1. Ta3TiSi8 in No. 21: r2SCAN mean distance from Ta to its 10 nearest neighbours 2.705 Å